| Crystal | System | Method | Remark | Binding energy (positive if bound) relative to interstitial H 6.8 Å into the 4H-SiC (Fermi level at mid-gap of 4H-SiC) [eV] | Binding energy (positive if bound) relative to interstitial H 6.8 Å into the 4H-SiC (Fermi level at the CBM of 4H-SiC) [eV] |
|---|---|---|---|---|---|
| substitutional P on the C sublattice with added H, close to the interface of SiO$_2$ on 4H-SiC(11$\bar{2}$0) | 2.1 Å into the 4H-SiC from interface 1 | DFT-r2SCAN | one site in one model; not checked against measurements | 2.42 | 0.65 |